First-principles data

CsMg$_4$PAs$_2$ (No. 123) was studied in mBJ, where its mean electron effective mass equals 0.41 electron masses.
ZnAl2SnAs4 (I-42m) was studied in HSE06, where its mean electron effective mass equals 0.10 electron masses.
SrCu$_2$SiSe$_2$Te$_2$ (No. 5) was studied in r²SCAN+rVV10, where its mean electron effective mass equals 0.40 electron masses.
Pb5S2Te3 (C2/m) was studied in HSE06, where its mean electron effective mass equals 0.15 electron masses.
NaLuRuH6 (F-43m) was studied in r²SCAN+SOC, where its mean electron effective mass equals 0.65 electron masses.
Within HISS, AgHfVO$_5$ (No. 15) (remark: doubtful) is found to have a mean electron effective mass of 1.14 electron masses.
Sn$_2$GeS$_3$Se$_3$ (No. 156) was studied in r²SCAN+D3(BJ), where its mean electron effective mass equals 0.44 electron masses.
MgZnCd$_2$Te$_4$ (No. 8) was studied in PBEsol+D3(BJ), where its mean electron effective mass equals 0.10 electron masses.
Within HISS+SOC, Li$_2$Ga$_2$Se$_3$S (No. 5) is found to have a mean electron effective mass of 0.28 electron masses.
LiLa$_2$NbO$_6$ (No. 146) was studied in optB86b-vdW (remark: doubtful), where its mean electron effective mass equals 2.11 electron masses.
B3N2As (C222) was studied in GFN1-xTB (tight binding), where its mean electron effective mass equals 0.65 electron masses.
RbIrS$_2$ (No. 164) was studied in MS1, where its mean electron effective mass equals 0.46 electron masses.
Within r2SCAN, Sr3Mg2Cu2As4 (P-3m1) is found to have a mean electron effective mass of 0.63 electron masses.
Within HSEsol, MgCd$_4$S$_3$Te$_2$ (No. 160) is found to have a mean electron effective mass of 0.16 electron masses.
Within r2SCAN, In$_3$P$_2$As (No. 31) is found to have a mean electron effective mass of 0.05 electron masses.
Cu$_2$CdSnSe$_2$S$_2$ (No. 42) was studied in r²SCAN+D3(BJ)+SOC (remark: doubtful: the gap is so narrow that the bands may be inverted), where its mean electron effective mass equals 0.07 electron masses.